Calculated properties

cubic ZnS (F$\bar{4}$3m, #216), temperature: 300, grain: 20 by Boltzmann equation in PET-MAD, on a structure that the potential relaxed and DFT didn't -> orientationally averaged lattice thermal conductivity κ$_{lat}$ with grain-boundary scattering (d = 20 nm, T = 300 K, ML potential, BTE) 4.66 W/m·K
tetragonal Ga$_2$SiSe (I$\bar{4}$2d, #122), temperature: 300, grain: 20 by Boltzmann equation in PET-MAD, on a structure that the potential relaxed and DFT didn't -> orientationally averaged lattice thermal conductivity κ$_{lat}$ with grain-boundary scattering (d = 20 nm, T = 300 K, ML potential, BTE) 2.68 W/m·K
tetragonal AgZn$_2$InS$_4$ (I$\bar{4}$, #82), temperature: 300, grain: 20 by Boltzmann equation in PET-MAD, on a structure that the potential relaxed and DFT didn't -> orientationally averaged lattice thermal conductivity κ$_{lat}$ with grain-boundary scattering (d = 20 nm, T = 300 K, ML potential, BTE) 1.10 W/m·K
rhombohedral LiAl(CO$_3$)$_2$ (R$\bar{3}$, #148), temperature: 300, grain: 20 by Boltzmann equation in PET-MAD, on a structure that the potential relaxed and DFT didn't -> orientationally averaged lattice thermal conductivity κ$_{lat}$ with grain-boundary scattering (d = 20 nm, T = 300 K, ML potential, BTE) 4.87 W/m·K
tetragonal ordered In$_{0.5}$Al$_{0.5}$Sb (P$\bar{4}$m2, #115), temperature: 300, grain: 20 by Boltzmann equation in PET-MAD, on a structure that the potential relaxed and DFT didn't -> orientationally averaged lattice thermal conductivity κ$_{lat}$ with grain-boundary scattering (d = 20 nm, T = 300 K, ML potential, BTE) 2.48 W/m·K